Simulation summary

When Pt5 Sb1 Sr1 in P-1 is calculated with DFT-r2SCAN, the density of states within about 0.4 eV of the Fermi level is 0.605 states/eV per atom. When Al1 As4 Ga5 P2 in P3m1 is calculated with DFT-r2SCAN, the lattice constant a is 3.945 Å and the lattice constant c is 19.52 Å. We ran r2SCAN+rVV10 on a neutral Cl vacancy (next to 1 Ag) in Fr2AgAuCl6 in I4/mmm (30-atom cell) and found that its calculated widest gap near the Fermi level is 0.712 eV and its calculated gap between filled and empty levels is 0.000 eV. When Ge_Si in CsCl-type FeSi (1 out of 16) is calculated with DFT-r2SCAN, the substitution energy is 1.4 eV. When neutral Va_Sr (next to 4 Ge and 3 Ir) in Ge1 Ir1 Sr2 in Amm2 (supercell of 32 atoms) is calculated with DFT-HSE06, the density of states within about 0.4 eV of the Fermi level is 0.432 states/eV per atom. When the (11-20) surface of Bi2 Cs5 Cu1 in R-3m (slab thickness = 12.9 Å) is calculated with DFT-HSE06, the mean distance to the nearest neighbour is 3.338 Å, the distance between the film's outermost nuclei is 11.06 Å and the shortest distance between two atoms is 2.597 Å. When Sb1 Se1 in C2/m is calculated with HSE06+D3(BJ), the calculated gap between filled and empty levels is 0.000 eV. We ran DFT-r2SCAN on MgMn2Cl6 in C2/m (remark: not the ground state) and found that its largest spin moment on one atom is 4.567 μB. We ran MACE-MPA-0 (machine-learned potential) on the (001) surface of BaSnBi2 in Cmcm (9.0 Å film) and found that its surface energy is 0.3 J/m². When the (10-10) surface of Ga2AlSb3 in P63mc (11.2 Å film) is calculated with DFT-HSE06, the ionization energy is 5.0 eV. When β-BiNbO4 is calculated with DFT-PBEsol, the formation energy is -2.2 eV per atom. We ran HISS on the (10-10) surface of Ga1 Ir3 Y2 in P63/mmc (slab thickness = 14.2 Å) and found that its calculated band gap is 0.0 eV. We ran DFT-r2SCAN on Cl_O (site 5 of 7) in O14 P4 Sr1 V2 in P-1 (1 out of 28) (remark: doubtful: two programs disagree under PBEsol) and found that its net spin moment of the cell is 9 μB. We ran DFT-HSE06 on Ag1 Cd1 Rb1 Se2 in I-4m2 and found that its calculated band gap is 1.6 eV. We ran MS1 on a neutral F vacancy in a sheet of Ti2CF2 (45-atom cell) (remark: doubtful) and found that its work function is 4.4 eV. When the (001) surface of Pd5 V4 in I4/mmm (slab thickness = 7.4 Å) is calculated with DFT-HSE06, the calculated band gap is 0.0 eV. When the (001) surface of ScSi in Pnma (7.9 Å film) is calculated with DFT-HSE06, the work function is 3.9 eV. When neutral Zn_In in In1 Y2 Zn2 in P4/mbm (30-atom supercell, referenced to the pure elements) is calculated with DFT (LDA) (remark: doubtful: it includes the strain energy of another functional's geometry), the formation energy is 1.1 eV. We ran MACE-MPA-0 (machine-learned potential) on RuIrCuAl in P4mm and found that its lowest optical phonon at the zone centre (negative if imaginary) is 121.4 cm⁻¹. When the (110) surface of Al1 Co1 Ir1 Mg1 in F-43m (slab thickness = 16.8 Å) is calculated with DFT-PBEsol, the magnetic moment is 0.1 μB per atom. We ran DFT-HSE06 on Zr substituting for Ti in SrTiF5 in C2/c (1 in 4) and found that its calculated widest gap near the Fermi level is 4.373 eV, its net spin moment of the cell is 4 μB and its largest spin moment on one atom is 1.112 μB. We ran DFT-PBEsol on Mn-site vanadium in Au2 Mg1 Mn1 in P4/mmm (1 out of 8) and found that its lattice constant a is 3.187 Å, its lattice constant c is 6.509 Å, its mean distance from the doped site to its 8 nearest neighbours is 2.737 Å and its change in volume per atom is 0.146 %. We ran DFT-r2SCAN on neutral Sr_i in Hf1 Ir1 O6 Sr2 in C2/m (supercell of 30 atoms) and found that its density of states within about 0.4 eV of the Fermi level is 0.268 states/eV per atom, its spin polarisation near the Fermi level is -28.59 %, its net spin moment of the cell is 0.990 μB and its largest spin moment on one atom is 0.260 μB. We ran rev-vdW-DF2 on the (11-20) surface of Al1 Bi1 S2 in R-3m (slab thickness = 5.2 Å) and found that its density of states within about 0.2 eV of the Fermi level is 0.060 states/eV per atom. When a sheet of Cr1 Ga1 Se3 in P21/m (2L) is calculated with DFT-HSE06, the electron affinity is 4.5 eV. We ran r2SCAN+rVV10 on Cd_Ga in zinc-blende GaN in F-43m (1 out of 16) and found that its substitution energy is 4.0 eV. We ran PET-MAD-S 1.6 (machine-learned potential) on the (110) surface of ScRu2Bi in Fm-3m (6.8 Å film) and found that its surface energy is 1.6 J/m². We ran DFT-r2SCAN on neutral In_Sb (site 2 of 4) in Au4 In3 Sb4 Sn1 in Cm (supercell of 36 atoms) and found that its mean outward shift of the defect site's first shell of neighbours is 0.006 Å and its largest shift of a host atom is 0.142 Å. When a neutral Zn vacancy (site 6 of 6) in Zn6S2Se3Te in Cm (36-atom cell) is calculated with DFT-r2SCAN, the mean outward shift of the defect site's first shell of neighbours is 0.002 Å and the largest shift of a host atom is 0.126 Å. We ran MACE-MPA-0 (machine-learned potential) on the (100) surface of La1 Si1 Zn3 in I4mm (slab thickness = 8.3 Å) and found that its surface energy is 1.0 J/m². When the (001) surface of Ba2 In1 Te4 in P21/m (slab thickness = 9.3 Å) is calculated with DFT-HSE06, the density of states within about 0.2 eV of the Fermi level is 0.062 states/eV per atom. When Cd_Tl in Cl6 Re1 Tl2 in Fm-3m (1 out of 8) is calculated with DFT-PBEsol (remark: not the ground state; doubtful: the cell's symmetry or starting geometry may have kept it from a lower structure), the substitution energy is 1.6 eV.